Within rSCAN, trigonal Bi2Se (P-3m1) (remark: doubtful) is found to have a DOS near E_F (about ±0.4 eV) of 0.429 states/eV per atom.
A neutral As vacancy in NaCuAs (P63/mmc) (24-atom cell) was studied in PBE (remark: doubtful), where its DOS near E_F (about ±0.4 eV) equals 0.508 states/eV per atom.
Ba substituting for Th in ThGe2 (Cmmm) (25% Ba) was studied in rev-vdW-DF2, where its DOS near E_F (about ±0.4 eV) equals 0.487 states/eV per atom.
Within TPSS, trigonal Ti2WTaN4 (P3m1) is found to have a DOS near E_F (about ±0.4 eV) of 0.395 states/eV per atom.
Within optB86b-vdW, Cu6GaSn (P-6m2) is found to have a DOS near E_F (about ±0.4 eV) of 0.302 states/eV per atom.
Within PBE, V_{Si}⁰ (site 1 of 8) in monoclinic PtTiSi2 (Pm) (32-atom cell) is found to have a DOS near E_F (about ±0.4 eV) of 0.641 states/eV per atom.
Au_{Cu} in S-phase Al2CuMg (25% Au) was studied in r²SCAN+rVV10, where its DOS near E_F (about ±0.4 eV) equals 0.258 states/eV per atom.
IrRu3Rh6Ni2Al12 (Fmm2) was studied in r²SCAN, where its DOS near E_F (about ±0.4 eV) equals 0.260 states/eV per atom and its mixing energy relative to Ru2Rh3NiAl6 and Ir2Rh3NiAl6 in the Pmmm structure equals -10.30 meV/atom.
Mg substituting for Bi in BiRuO3 (R3c) (1 in 6) was studied in AM05, where its DOS near E_F (about ±0.4 eV) equals 0.682 states/eV per atom.
Within PBE+D3(BJ), trigonal ordered NbSe1.75Te0.25 (P3m1) (remark: doubtful) is found to have a DOS near E_F (about ±0.4 eV) of 0.736 states/eV per atom.
V_{N}⁰ in rhombohedral HfTiCN (R3m) (28-atom cell) was studied in optB88-vdW, where its DOS near E_F (about ±0.4 eV) equals 0.276 states/eV per atom.
Br substituting for Se (next to 3 Pt) in SnPt2Se6 (C2/m) (1 in 18) was studied in vdW-DF-cx (remark: doubtful), where its DOS near E_F (about ±0.4 eV) equals 0.187 states/eV per atom.
Within PBE, orthorhombic RuTaZr2O8 (Imm2) (remark: doubtful) is found to have a DOS near E_F (about ±0.4 eV) of 0.292 states/eV per atom and a spin polarization P close to the Fermi level of -74.42 %.
V_{Ta}⁰ in hexagonal ordered Ta0.25Nb0.75C (P-6m2) (32-atom cell) was studied in PBEsol (remark: doubtful: the average over energy may be far from the value at the Fermi level itself, and can even change the other way), where its DOS near E_F (about ±0.4 eV) equals 0.348 states/eV per atom.
Within PBE, D03 triiron aluminide is found to have a DOS near E_F (about ±0.4 eV) of 0.962 states/eV per atom, a spin polarization P close to the Fermi level of -35.81 % and a maximum local spin moment of 2.361 μB. Measurements on Fe3Al (Fm-3m) find an ordered moment of 2.2 μB (for Fe, Fe_I site with eight Fe neighbours, ordered compound).
Ti_{Y} in rock salt yttrium monoantimonide (Fm-3m) (1 in 16) was studied in PBE, where its DOS near E_F (about ±0.4 eV) equals 0.235 states/eV per atom.
fcc Ir (Fm-3m) was studied in LAK (remark: doubtful: the average over energy may be far from the value at the Fermi level itself, and can even change the other way), where its DOS near E_F (about ±0.4 eV) equals 0.789 states/eV per atom.
platinum (Pt) was studied in PBE (remark: doubtful), where its DOS near E_F (about ±0.4 eV) equals 1.507 states/eV per atom.
Within r²SCAN, tetragonal AgTi2 (I4/mmm) is found to have a DOS near E_F (about ±0.4 eV) of 0.681 states/eV per atom.
spinel Ti2LiO4 was studied in PBE, where its DOS near E_F (about ±0.4 eV) equals 0.339 states/eV per atom.
Within PBE+D3(BJ), V_{Ta}⁰ in hexagonal ordered Ta0.5Nb0.5S2 (P63/mmc) (36-atom cell) is found to have a DOS near E_F (about ±0.4 eV) of 0.522 states/eV per atom.
Ge_{Sn} (next to 2 Co and 4 Fe) in orthorhombic Sn3Co2Fe (Pmma) (16.7% Ge) was studied in PBEsol, where its DOS near E_F (about ±0.4 eV) equals 0.877 states/eV per atom, its spin polarization P close to the Fermi level equals -25.50 %, its total magnetization of the cell equals 3.05 μB and its maximum local spin moment equals 1.613 μB.
Cs substituting for Ac in Ac (Fm-3m) (12.5% Cs) was studied in r²SCAN, where its DOS near E_F (about ±0.4 eV) equals 1.564 states/eV per atom.
Bi substituting for Ge in Pd2SiGe (Pmc21) (12.5% Bi) was studied in PBEsol, where its DOS near E_F (about ±0.4 eV) equals 0.297 states/eV per atom.